{"compound": "InZn₂Ca", "space_group": "P4/mmm", "system": "with the lattice vectors of CaAu₂In", "method": "PET-OMAD-S (machine-learned potential)", "minimum optical phonon frequency ω_min at the Γ point (imaginary modes negative) [1/cm]": 37.37}
{"compound": "LaYTe2F2", "space_group": "P2/m", "method": "HSE06", "density [g/cc]": 5.431, "avg. NN distance rNN [angstrom]": 2.738, "cell length a [angstrom]": 7.399, "lattice parameter b [angstrom]": 4.274, "unit-cell parameter c [angstrom]": 10.40, "angle β between the conventional lattice vectors a and c [°]": 104.3}